Formula	Space group	System	Theory	Remark	Surface energy σ [J/m2]
GaCo2Fe	Fm-3m, No. 225	(110) surface plane, 8.0 Å film	GGA-PBEsol	-	2.4
GaInZn	C2/m, No. 12	(001) surface plane, 6.0 Å film	HSE03+SOC	doubtful: it includes the strain energy of another functional's geometry	0.7